Relaxed structures from a DFT study of O on As's site at the As core of the 90° Shockley partial in BAs (F-43m)

They can include metastable forms and reference structures, such as a clean host or a free molecule. Learned potentials proposed many of the starting structures, and made any amorphous part.

The defect in the dipole's cell (As287B288O, charge +1), relaxed in r2SCAN:
576
Lattice="16.5858 -16.6472 0.0114 18.557 16.6472 -0.0169 0 0 13.5337" pbc="T T T"
As 17.331 -14.197 0.019
B 19.244 -13.491 0.02
As 13.284 -11.438 0.012
As 19.157 -11.42 0.014
B 15.238 -10.735 0.015
B 21.075 -10.702 0.011
As 9.275 -8.676 0.008
As 15.201 -8.655 0.01
As 21.047 -8.65 0.009
B 17.162 -7.967 0.011
As 17.18 -5.892 0.011
As 22.992 -5.917 0.005
B 24.938 -5.26 0.024
B 13.262 -5.177 0.005
B 19.145 -5.206 0.009
As 24.968 -3.209 0.031
As 30.649 -3.226 0.004
As 13.34 -3.091 0.007
As 19.225 -3.133 0.009
B 21.197 -2.452 0.001
B 3.217 -2.421 0.018
B 15.355 -2.419 0.009
As 15.572 -0.346 0.024
B 17.557 0.345 0.005
B 0.988 0.364 0.028
As 17.793 2.417 0.01
As 29.996 2.38 0.013
As 6.495 2.491 0.005
As 12.065 2.552 0.026
B 25.821 3.017 0.031
B 19.781 3.114 0.002
B 31.937 3.132 0.008
B 14.002 3.176 0.013
As 25.844 5.136 0.008
As 14.082 5.226 0.017
As 19.894 5.189 0.003
B 27.835 5.848 -0.002
B 10.258 5.947 -0.008
B 16.024 5.903 0.015
B 21.874 5.879 -0.004
As 10.272 7.977 0.008
As 16.073 7.963 0.031
B 12.221 8.637 0.041
B 18.004 8.666 0.026
B 23.88 8.659 -0.011
As 12.195 10.675 0.043
As 17.985 10.736 0.011
As 23.86 10.757 -0.009
B 14.116 11.369 0.012
B 19.918 11.442 -0.006
As 19.84 13.519 -0.004
B 15.945 14.181 0
B 26.909 -2.583 0.112
As 2.99 -0.331 0.061
B 6.745 0.397 0.075
B 11.605 0.569 0.297
As 27.215 -0.588 0.412
B 9.953 0.566 0.991
As 29.492 -0.554 1.546
As 9.331 2.542 1.527
B 10.278 -5.124 1.644
As 10.302 -3.007 1.586
B 7.37 5.968 1.645
B 20.95 8.664 1.644
As 14.408 -14.208 1.708
B 16.336 -13.496 1.71
As 16.238 -11.425 1.705
As 22.046 -11.395 1.693
B 12.254 -10.78 1.703
B 18.176 -10.729 1.705
As 12.232 -8.669 1.694
As 18.14 -8.659 1.701
As 23.94 -8.649 1.681
B 8.282 -7.961 1.701
B 14.21 -7.969 1.703
B 20.083 -7.964 1.701
B 25.885 -8.003 1.702
As 25.88 -5.976 1.71
As 14.227 -5.876 1.704
As 20.098 -5.9 1.7
As 8.286 -5.836 1.69
B 16.212 -5.198 1.704
B 22.048 -5.221 1.698
As 22.114 -3.155 1.698
As 4.245 -3.094 1.71
As 16.293 -3.119 1.707
B 29.705 -2.581 1.701
B 24.066 -2.492 1.715
B 6.201 -2.36 1.723
B 12.385 -2.356 1.681
B 18.284 -2.434 1.7
As 18.48 -0.362 1.69
As 24.238 -0.409 1.681
B 20.48 0.333 1.667
B 14.694 0.36 1.726
B 33.231 0.354 1.683
As 14.9 2.436 1.705
As 20.745 2.403 1.682
As 3.644 2.461 1.704
B 28.87 2.985 1.701
B 16.862 3.121 1.701
B 22.779 3.075 1.687
B 5.522 3.198 1.687
B 11.183 3.307 1.687
As 28.824 5.123 1.69
As 16.971 5.194 1.703
As 22.855 5.167 1.685
As 11.214 5.311 1.699
B 24.855 5.837 1.709
B 13.156 5.936 1.709
B 18.925 5.895 1.687
As 13.211 7.971 1.738
As 19.007 7.972 1.706
As 24.866 7.958 1.691
As 15.096 10.707 1.715
As 20.914 10.757 1.682
B 17.01 11.416 1.708
B 22.865 11.465 1.683
As 16.929 13.489 1.693
B 18.832 14.218 1.683
As 18.617 16.304 1.692
B 27.811 -5.32 1.762
As 27.803 -3.293 1.802
As 12.728 -0.286 1.768
B 3.967 0.384 1.764
As 26.737 2.316 1.772
B 15.172 8.652 1.756
As 6.035 -0.262 1.865
B 26.193 0.285 1.937
As 9.845 -0.238 3.026
B 8.353 3.278 3.249
B 9.403 -2.299 3.287
As 32.281 -0.379 3.343
B 23.302 0.304 3.343
B 30.237 0.313 3.316
As 8.337 5.3 3.315
As 17.335 -14.197 3.402
B 19.246 -13.486 3.404
As 13.28 -11.445 3.393
As 19.155 -11.422 3.397
B 15.237 -10.741 3.395
B 21.077 -10.719 3.391
As 9.27 -8.68 3.391
As 15.202 -8.66 3.393
As 21.043 -8.665 3.39
B 11.244 -7.953 3.382
B 17.163 -7.971 3.393
B 22.976 -7.982 3.378
As 17.181 -5.896 3.392
As 22.977 -5.944 3.388
As 11.253 -5.834 3.364
B 24.919 -5.317 3.394
B 13.25 -5.162 3.395
B 19.144 -5.207 3.391
B 7.302 -5.109 3.39
As 24.931 -3.299 3.398
As 30.646 -3.207 3.412
As 13.306 -3.068 3.405
As 19.223 -3.136 3.389
As 7.294 -2.971 3.387
B 21.187 -2.451 3.386
B 3.202 -2.415 3.393
B 15.338 -2.415 3.403
As 21.351 -0.376 3.369
As 2.976 -0.328 3.411
As 15.549 -0.344 3.44
B 17.559 0.336 3.408
B 0.997 0.365 3.387
B 11.789 0.394 3.442
As 17.792 2.407 3.39
As 23.713 2.363 3.409
As 29.966 2.387 3.374
As 12.027 2.481 3.373
As 6.472 2.559 3.393
B 13.979 3.14 3.394
B 19.783 3.081 3.385
B 31.926 3.122 3.375
As 25.838 5.13 3.427
As 14.076 5.208 3.397
As 19.908 5.193 3.361
B 27.834 5.841 3.39
B 16.03 5.891 3.396
B 21.883 5.887 3.378
B 10.258 5.97 3.381
As 10.265 7.993 3.393
As 21.883 7.981 3.35
B 12.212 8.638 3.411
B 23.868 8.679 3.379
As 12.198 10.67 3.427
As 18.009 10.738 3.401
As 23.878 10.789 3.373
B 14.11 11.384 3.402
B 19.914 11.482 3.367
As 19.835 13.536 3.366
B 15.942 14.185 3.378
B 26.828 -2.594 3.509
B 25.811 3.01 3.473
As 16.197 7.951 3.473
B 18.296 8.654 3.568
B 6.926 0.564 3.692
As 26.515 -0.591 3.81
B 8.57 0.556 4.401
O 19.207 8.312 4.667
As 24.226 -0.565 4.927
As 9.191 2.521 4.927
B 20.612 8.674 4.893
As 10.287 -3.008 5.037
B 33.221 0.352 5.046
B 7.377 5.955 5.031
As 20.876 10.759 5.044
As 14.394 -14.212 5.087
B 16.328 -13.502 5.092
As 16.233 -11.429 5.089
As 22.042 -11.387 5.091
B 12.278 -10.747 5.084
B 18.172 -10.734 5.089
As 12.247 -8.653 5.074
As 18.135 -8.665 5.086
As 23.944 -8.653 5.067
B 8.272 -7.966 5.082
B 14.219 -7.961 5.082
B 20.078 -7.973 5.082
B 25.883 -7.987 5.091
As 25.879 -5.957 5.1
As 14.236 -5.875 5.081
As 20.089 -5.914 5.083
As 8.281 -5.844 5.078
B 27.814 -5.305 5.128
B 16.219 -5.198 5.084
B 22.034 -5.244 5.078
B 10.269 -5.127 5.061
As 22.083 -3.195 5.078
As 4.217 -3.119 5.076
As 16.303 -3.122 5.086
B 24.023 -2.579 5.075
B 29.663 -2.505 5.089
B 6.153 -2.368 5.077
B 12.334 -2.353 5.119
B 18.292 -2.434 5.083
As 18.492 -0.361 5.092
As 29.481 -0.41 5.056
B 20.472 0.335 5.071
B 3.846 0.379 5.118
B 14.571 0.354 5.146
As 14.871 2.421 5.094
As 20.734 2.406 5.08
As 3.64 2.466 5.087
B 16.847 3.066 5.088
B 22.747 3.099 5.078
B 28.952 3.089 5.092
B 5.525 3.216 5.09
B 11.131 3.176 5.061
As 11.181 5.235 5.067
As 16.936 5.161 5.089
As 22.842 5.183 5.074
As 28.875 5.177 5.078
B 18.917 5.512 5.075
B 13.129 5.9 5.086
B 24.837 5.861 5.092
As 13.164 7.949 5.094
As 24.847 7.969 5.07
B 15.106 8.642 5.083
As 15.082 10.696 5.084
B 16.993 11.427 5.071
B 22.84 11.441 5.061
As 16.928 13.5 5.073
B 18.839 14.213 5.066
As 18.631 16.303 5.057
As 27.801 -3.274 5.162
As 5.797 -0.285 5.17
As 12.492 -0.266 5.241
As 26.985 2.349 5.161
B 27.529 0.308 5.326
As 8.674 -0.268 6.404
As 11.266 -5.856 6.745
B 9.131 -2.331 6.661
As 21.429 -0.385 6.729
As 32.356 -0.369 6.749
B 23.481 0.304 6.698
B 30.413 0.309 6.716
As 23.751 2.373 6.74
B 8.35 3.257 6.661
As 8.327 5.283 6.718
As 21.765 7.969 6.681
B 23.795 8.657 6.726
As 17.33 -14.198 6.787
B 19.243 -13.491 6.788
As 13.285 -11.438 6.779
As 19.157 -11.421 6.782
B 15.239 -10.736 6.782
B 21.075 -10.703 6.778
As 9.27 -8.677 6.773
As 15.203 -8.655 6.777
As 21.046 -8.65 6.776
B 11.248 -7.963 6.762
B 17.163 -7.967 6.778
B 22.984 -7.965 6.762
As 17.18 -5.892 6.778
As 22.992 -5.918 6.772
B 24.938 -5.261 6.789
B 7.244 -5.174 6.766
B 13.261 -5.178 6.772
B 19.145 -5.207 6.776
As 24.967 -3.21 6.798
As 30.645 -3.221 6.766
As 7.183 -3.079 6.763
As 13.338 -3.093 6.774
As 19.225 -3.134 6.777
B 21.197 -2.454 6.768
B 3.214 -2.425 6.785
B 15.353 -2.424 6.776
As 15.568 -0.351 6.792
As 2.989 -0.333 6.828
B 17.553 0.332 6.774
B 0.987 0.362 6.796
B 6.743 0.394 6.841
As 17.783 2.402 6.784
As 29.997 2.38 6.78
As 6.494 2.489 6.771
As 12.061 2.55 6.793
B 25.82 3.017 6.797
B 19.768 3.081 6.767
B 31.938 3.132 6.774
B 14 3.169 6.781
As 25.841 5.136 6.774
As 14.073 5.219 6.783
As 19.893 5.191 6.793
B 27.833 5.848 6.764
B 10.255 5.946 6.755
B 16.025 5.883 6.795
B 21.858 5.886 6.756
As 16.037 7.944 6.774
As 10.26 7.976 6.764
B 12.202 8.638 6.786
As 12.188 10.677 6.803
As 17.977 10.769 6.77
As 23.837 10.751 6.752
B 14.108 11.376 6.767
B 19.92 11.446 6.761
As 19.834 13.522 6.764
B 15.942 14.187 6.762
B 26.909 -2.583 6.878
B 11.604 0.566 7.064
B 17.827 8.786 7.065
As 27.214 -0.588 7.178
B 9.951 0.563 7.758
As 29.491 -0.553 8.312
As 9.328 2.539 8.293
As 23.939 -8.65 8.448
B 10.274 -5.126 8.409
As 10.299 -3.008 8.352
B 12.384 -2.358 8.448
As 24.238 -0.409 8.447
B 20.479 0.333 8.432
B 22.774 3.079 8.45
As 22.847 5.173 8.449
B 7.369 5.967 8.411
As 24.833 7.957 8.434
B 20.915 8.671 8.439
As 14.409 -14.209 8.476
B 16.336 -13.496 8.478
As 16.239 -11.425 8.473
As 22.045 -11.396 8.46
B 12.254 -10.78 8.469
B 18.176 -10.729 8.472
As 12.232 -8.67 8.459
As 18.14 -8.659 8.469
B 8.264 -7.962 8.454
B 14.21 -7.969 8.469
B 20.084 -7.964 8.468
B 25.883 -8.004 8.467
As 25.879 -5.976 8.476
As 14.227 -5.876 8.47
As 20.099 -5.901 8.468
As 8.28 -5.838 8.452
B 27.809 -5.32 8.527
B 16.213 -5.198 8.471
B 22.049 -5.222 8.465
As 22.115 -3.155 8.465
As 4.24 -3.099 8.478
As 16.293 -3.12 8.475
B 29.704 -2.58 8.467
B 24.066 -2.493 8.482
B 6.197 -2.364 8.491
B 18.284 -2.436 8.468
As 18.479 -0.364 8.462
As 12.726 -0.288 8.535
B 3.965 0.379 8.532
B 14.692 0.357 8.495
B 33.231 0.353 8.451
As 26.736 2.315 8.538
As 14.894 2.431 8.475
As 20.742 2.405 8.46
As 3.643 2.458 8.472
B 28.87 2.985 8.467
B 16.857 3.111 8.477
B 5.521 3.196 8.454
B 11.18 3.304 8.454
As 28.824 5.123 8.455
As 16.956 5.182 8.483
As 11.205 5.307 8.464
B 24.846 5.838 8.469
B 13.145 5.932 8.474
B 18.903 5.88 8.473
As 13.158 7.968 8.48
As 18.973 7.956 8.489
B 15.088 8.666 8.503
As 15.07 10.719 8.474
As 20.904 10.754 8.452
B 16.981 11.438 8.491
B 22.859 11.46 8.452
As 16.919 13.504 8.46
B 18.83 14.21 8.456
As 18.617 16.3 8.462
As 27.802 -3.292 8.569
As 6.033 -0.265 8.632
B 26.193 0.284 8.704
As 9.845 -0.238 9.793
B 8.353 3.278 10.016
As 9.264 -8.68 10.148
B 11.24 -7.952 10.142
B 22.978 -7.982 10.147
As 11.252 -5.834 10.129
B 9.403 -2.299 10.053
As 21.35 -0.373 10.137
As 32.278 -0.377 10.112
B 23.302 0.305 10.108
B 30.235 0.313 10.084
As 29.965 2.387 10.141
As 12.025 2.478 10.142
B 31.925 3.121 10.142
As 8.335 5.299 10.082
B 21.874 5.882 10.142
B 10.256 5.969 10.149
As 21.908 7.975 10.128
B 23.881 8.677 10.137
As 23.882 10.788 10.139
B 19.909 11.435 10.146
As 19.828 13.51 10.144
As 17.335 -14.198 10.169
B 19.246 -13.488 10.172
As 13.28 -11.446 10.16
As 19.156 -11.423 10.164
B 15.236 -10.741 10.162
B 21.077 -10.72 10.159
As 15.202 -8.66 10.159
As 21.045 -8.665 10.158
B 17.163 -7.97 10.16
As 17.181 -5.896 10.16
As 22.978 -5.944 10.156
B 24.92 -5.318 10.162
B 13.25 -5.162 10.161
B 19.144 -5.207 10.159
B 7.305 -5.108 10.155
As 24.932 -3.3 10.166
As 30.643 -3.205 10.18
As 13.307 -3.067 10.172
As 19.224 -3.136 10.157
As 7.295 -2.972 10.153
B 3.198 -2.428 10.163
B 15.339 -2.413 10.171
B 21.187 -2.449 10.152
As 2.972 -0.336 10.179
As 15.551 -0.341 10.209
B 17.562 0.344 10.178
B 0.996 0.363 10.156
B 11.789 0.393 10.21
As 17.796 2.416 10.165
As 23.711 2.365 10.174
As 6.472 2.558 10.16
B 25.809 3.011 10.237
B 13.974 3.137 10.164
B 19.785 3.111 10.152
As 25.835 5.132 10.189
As 14.062 5.203 10.166
As 19.893 5.191 10.157
B 27.832 5.841 10.153
B 16.008 5.886 10.171
As 10.259 7.992 10.161
As 16.045 7.95 10.179
B 12.203 8.639 10.183
B 17.972 8.667 10.191
As 12.192 10.67 10.196
As 17.973 10.736 10.165
B 14.103 11.387 10.176
B 15.937 14.188 10.153
B 26.829 -2.595 10.277
B 6.926 0.563 10.458
As 26.515 -0.591 10.578
B 8.57 0.557 11.168
As 24.225 -0.565 11.694
As 9.191 2.522 11.694
As 12.245 -8.653 11.838
As 23.947 -8.653 11.837
B 8.285 -7.965 11.844
B 14.217 -7.96 11.848
B 20.078 -7.973 11.85
As 14.235 -5.874 11.847
As 8.287 -5.843 11.843
B 22.034 -5.243 11.845
B 10.272 -5.125 11.827
As 22.083 -3.194 11.845
As 4.224 -3.116 11.845
As 10.29 -3.006 11.804
B 24.024 -2.578 11.841
B 6.159 -2.365 11.844
B 18.292 -2.431 11.85
As 29.481 -0.411 11.824
B 20.472 0.343 11.837
B 33.221 0.351 11.815
As 20.731 2.413 11.847
B 22.747 3.098 11.844
B 11.13 3.176 11.829
As 11.179 5.235 11.836
As 22.846 5.181 11.839
As 28.873 5.177 11.843
B 18.924 5.888 11.849
B 7.378 5.955 11.8
As 24.871 7.968 11.833
B 20.927 8.661 11.823
As 20.907 10.745 11.833
B 22.857 11.449 11.831
As 16.926 13.496 11.844
B 18.838 14.208 11.837
As 18.632 16.299 11.825
As 14.394 -14.212 11.855
B 16.328 -13.502 11.859
As 16.233 -11.429 11.856
As 22.043 -11.387 11.859
B 12.277 -10.747 11.85
B 18.172 -10.734 11.855
As 18.135 -8.664 11.853
B 25.889 -7.987 11.865
As 25.88 -5.957 11.869
As 20.089 -5.914 11.85
B 27.816 -5.307 11.901
B 16.218 -5.197 11.85
As 27.802 -3.275 11.932
As 16.304 -3.122 11.853
B 29.664 -2.506 11.861
B 12.337 -2.35 11.885
As 18.493 -0.358 11.859
As 5.799 -0.283 11.937
B 3.847 0.376 11.884
B 14.577 0.367 11.914
As 26.984 2.35 11.928
As 14.884 2.435 11.862
As 3.64 2.465 11.853
B 16.856 3.117 11.853
B 28.951 3.09 11.859
B 5.526 3.216 11.857
As 16.964 5.191 11.858
B 13.124 5.9 11.858
B 24.843 5.86 11.856
As 13.155 7.949 11.871
As 18.974 7.964 11.861
B 15.09 8.639 11.874
As 15.079 10.694 11.856
B 16.994 11.423 11.857
As 12.496 -0.262 12.009
B 27.529 0.308 12.093
As 8.677 -0.265 13.171
B 9.136 -2.327 13.428
B 8.351 3.258 13.428
B 11.25 -7.962 13.529
B 22.985 -7.964 13.53
As 11.267 -5.855 13.512
B 7.256 -5.167 13.535
As 7.19 -3.075 13.531
As 21.429 -0.382 13.494
As 32.357 -0.372 13.517
B 23.481 0.305 13.465
B 30.414 0.308 13.484
As 23.752 2.372 13.506
As 8.329 5.285 13.487
As 21.92 7.967 13.505
